At the RPBE level, orthorhombic Sn2Pd2Sc (space group Pmmn) (remark: +0.25 eV and +0.10 eV on other faces) shows a difference in adsorption energy (O minus OH) calculated with the RPBE functional of -0.33 eV.